* AgCd2AlS4 (space group I-42m): DFT-LDA hole effective mass (harmonic mean over directions) 0.600 m_0, arithmetic mean of the Voigt and Reuss shear moduli 19.05 GPa, VRH-averaged elastic modulus E 52.65 GPa, C<sub>11</sub> 91.58 GPa, C<sub>12</sub> 67.92 GPa, C<sub>13</sub> 66.61 GPa